Calculated properties

Crystal & Case & Functional & Remark & Result \\
\hline
aqueous cleavage of the Si-O bond of SiF-O at a corner of the cage Si4O6, whose other corners bear H (a cluster model of SiO2) by water (helped by H3PO4) & with 3 extra explicit water molecules and 1 M etchant, via an associative route & LC-ωPBE-D3(BJ)/SMD//B3LYP-D4 & this method missed its lab check & Gibbs energy barrier at 25 °C (largest rise from the reactants or any minimum reached first) 33.8 kJ/mol; log10 of the Eyring rate per bond in s⁻¹ (25 °C, 1 mol/L of etchant) 6.9 \\
Ge-H bond oxidation by H2SO5 in water (SiGe cluster model GeH2(SiH3)-H) & microsolvated by 3 additional waters, 1 M etchant with its components preassociated, oxidation in a single step & ωB97M-V/C-PCM//B3LYP-D4 & this method missed its lab check; B3LYP-D4 and ωB97M-V disagree, so the saddle may be misplaced; probably too high, as this functional overestimates saddles with a long O-O bond; ωB97M-V's barriers for Ge and SiGe are far above those from measured etch rates & Gibbs energy barrier at 25 °C (largest rise from the reactants or any minimum reached first) 148.6 kJ/mol; log10 of the Eyring rate per bond in s⁻¹ (25 °C, 1 mol/L of preassociated etchant) -13.2 \\
Zr–O bond cleavage in Zr(OH)3-OZr(OH)3 (a cluster model of ZrO2) by H3PO4 in aqueous solution & 6 additional explicit waters, etchant concentration 1 mol/L, via initial coordination of the entering group to the metal & ωB97M-V/C-PCM//B3LYP-D4 & this method missed its lab check; the metal has fewer neighbors than in many solids, so may react far more easily than its film; the metal may hold too few waters; ωB97M-V's barriers on metals are below measured ones; forms with a further bridge, which can be much lower, were left out & Gibbs energy barrier at 25 °C (largest rise from the reactants or any minimum reached first, even off the path) 83.0 kJ/mol; log10 of the Eyring rate per bond in s⁻¹ (25 °C, 1 mol/L of etchant) -1.7 \\
the aqueous cleavage of the Sc-N bond of ScF2(H2O)-NHSc(OH)2(H2O) (a cluster model of ScN) by HF & 3 further explicit waters, etchant at 1 mol/L, a path on which the metal first binds the new group & ωB97M-V/SMD//B3LYP-D4 & this method missed its lab check; the metal has fewer neighbors than in many solids, so may react far more easily than its film; the metal may hold too few waters; ωB97M-V's barriers on metals are below measured ones; forms with a further bridge, which can be much lower, were left out & Gibbs energy barrier at 25 °C (largest rise from the reactants or any minimum reached first) 54.5 kJ/mol; log10 of the Eyring rate per bond in s⁻¹ (25 °C, 1 mol/L of etchant) 3.3 \\
the aqueous oxidation of the Ge-Ge bond of Ge(SiH3)2(OH)-GeH3 (a cluster model of SiGe) by H2O2 & 3 further explicit waters, etchant at 1 mol/L, an alternative to the lowest path found, multistep oxidation & ωB97M-V/C-PCM//B3LYP-D4 & this method missed its lab check; ωB97M-V's barriers for Ge and SiGe are far above those from measured etch rates & Gibbs energy barrier at 25 °C (largest rise from the reactants or any minimum reached first) 158.7 kJ/mol \\
In(OH)2(H2O)–PH2 + H3O⁺(aq) (In–P acid hydrolysis, InP cluster model) & hydrolysis in 1 M etchant with 2 extra explicit solvent waters & ωB97M-V/C-PCM//B3LYP-D4 & this method missed its lab check; the metal has fewer neighbors than in many solids, so may react far more easily than its film; the metal may hold too few waters; ωB97M-V's barriers on metals are below measured ones & Gibbs energy barrier at 25 °C (largest rise from the reactants or any minimum reached first) 96.8 kJ/mol; log10 of the Eyring rate per bond in s⁻¹ (25 °C, 1 mol/L of etchant) -4.2 \\
the aqueous oxidation of the Si-H bond of SiH(OH)2-H by peracetic acid & 3 further explicit waters, etchant at 1 mol/L, an alternative to the lowest path found, multistep oxidation & LC-ωPBE-D3(BJ)/SMD//B3LYP-D4 & this method missed its lab check & Gibbs energy barrier at 25 °C (largest rise from the reactants or any minimum reached first) 120.3 kJ/mol \\
Si(SiH3)3-Cl + HF2⁻ (Si-Cl cleavage in water, cluster model of halogen-etched Si) & with 6 extra explicit water molecules and 1 M etchant, via an associative route & r2SCAN-D4/SMD//B3LYP-D4 & this method missed its lab check; rough, as its top isn't a saddle & Gibbs energy barrier at 25 °C (largest rise from the reactants or any minimum reached first) 38.2 kJ/mol; log10 of the Eyring rate per bond in s⁻¹ (25 °C, 1 mol/L of etchant) 6.1 \\
HF2⁻-induced rupture of the Si–Si bond in the model silicon cluster SiH3-SiH3 in water & with 2 extra explicit water molecules and 1 M etchant, via an associative route & DLPNO-CCSD(T)/CBS//B3LYP-D4 plus ωB97M-V/SMD solvation & this method missed its lab check & Gibbs energy barrier at 25 °C (largest rise from the reactants or any minimum reached first) 107.2 kJ/mol; log10 of the Eyring rate per bond in s⁻¹ (25 °C, 1 mol/L of etchant) -6.0 \\
the aqueous cleavage of the Si-O bond of Si(NH2)(OH)2-OSiH3 (a cluster model of silicon oxynitride) by H2PO4⁻ & 3 further explicit waters, etchant at 1 mol/L, associative path & ωB97M-V/SMD//B3LYP-D4 & this method missed its lab check; probably overstates the barrier, as another protonated group would leave first & Gibbs energy barrier at 25 °C (largest rise from the reactants or any minimum reached first) 74.3 kJ/mol; log10 of the Eyring rate per bond in s⁻¹ (25 °C, 1 mol/L of etchant) -0.2; log10 of the second-order Eyring rate constant per bond in L mol⁻¹ s⁻¹ (25 °C, dilute limit) 5.8 \\
Ge–O bond cleavage in Ge(SiH3)3-OH (a cluster model of SiGe) by H3PO4 in aqueous solution & explicit solvation by 3 further H2O, 1 mol dm⁻³ etchant, associative mechanism as an alternative to the lowest route found & ωB97M-V/SMD//B3LYP-D4 & this method missed its lab check; rough, as a constrained structure stands in for a saddle & Gibbs energy barrier at 25 °C (largest rise from the reactants or any minimum reached first) 50.4 kJ/mol \\
the aqueous cleavage of the Si-N bond of Si(NHSiH3)(OH)2-NHSiH3 (a cluster model of silicon nitride) by HF2⁻ with NH4⁺ & 3 further explicit waters, etchant at 1 mol/L, its parts already together, an alternative to the lowest path found, associative path & LC-ωPBE-D3(BJ)/SMD//B3LYP-D4 & this method missed its lab check; ωB97M-V's Si-N barriers are far below those from measured etch rates & Gibbs energy barrier at 25 °C (largest rise from the reactants or any minimum reached first) 50.6 kJ/mol \\
the aqueous cleavage of the Ti-N bond of TiF3-NH2 (a cluster model of the oxidised surface of a nitride of Ti) by H2O2 (keeping its O-O bond) & 3 further explicit waters, etchant at 1 mol/L, a path on which the metal first binds the new group & LC-ωPBE-D3(BJ)/SMD//B3LYP-D4 & this method missed its lab check; the metal has fewer neighbors than in many solids, so may react far more easily than its film; the metal may hold too few waters; ωB97M-V's barriers on metals are below measured ones & Gibbs energy barrier at 25 °C (largest rise from the reactants or any minimum reached first) 44.1 kJ/mol; log10 of the Eyring rate per bond in s⁻¹ (25 °C, 1 mol/L of etchant) 5.1 \\
Si-Si scission by OH⁻(aq) (Si model cluster: Si(OH)3-SiH2F) & with 3 extra explicit water molecules and 1 M etchant, via an associative route & ωB97M-V/C-PCM//B3LYP-D4 & this method missed its lab check & Gibbs energy barrier at 25 °C (largest rise from the reactants or any minimum reached first) 46.9 kJ/mol; log10 of the Eyring rate per bond in s⁻¹ (25 °C, 1 mol/L of etchant) 4.6 \\
Si-O cleavage by aqueous HO2⁻ (O-O bond preserved) in a Si(OSiH3)(OH)F-OSiH3 cluster representing SiO2 & with 3 extra explicit water molecules and 1 M etchant, via an associative route & PBE0-D3(BJ)/SMD//B3LYP-D4 & this method missed its lab check & Gibbs energy barrier at 25 °C (largest rise from the reactants or any minimum reached first) 66.8 kJ/mol; log10 of the Eyring rate per bond in s⁻¹ (25 °C, 1 mol/L of etchant) 1.1 \\
solution-phase oxidation by HO2⁻ of the Si–Si linkage in Si(SiH3)F2–SiH3 (a cluster mimicking silicon, with water as solvent) & +2 explicit H₂O, c(etchant) = 1 mol/L, stepwise oxidation, alternative to the most favorable path found & DLPNO-CCSD(T)/CBS//B3LYP-D4 plus ωB97M-V/SMD solvation & this method missed its lab check; rough, as a constrained structure stands in for a saddle & Gibbs energy barrier at 25 °C (largest rise from the reactants or any minimum reached first) 36.4 kJ/mol \\